[HSE06] In2TeSSe (Cc, no. 9): theoretical electronic band gap = 2.31 eV
[PBEsol] LaGeAl (P-6m2, no. 187): density of states within about 0.2 eV of the Fermi energy = 0.212 states/eV per atom, average electron speed at the Fermi level = 3.726 10⁵ m/s, orientation-averaged ρλ product = 59.94 10⁻¹⁶ Ω m², resistivity–mean free path product in the basal plane = 58.34 10⁻¹⁶ Ω m², (ρλ)_c = 63.43 10⁻¹⁶ Ω m²
[WC] WPt (Amm2, no. 38): density of states within about 0.2 eV of the Fermi energy = 0.570 states/eV per atom
[PBEsol] ordered Al0.5Ga0.5 (R-3m, no. 166), on the lattice of MgGa: theoretical electronic band gap = 0.00 eV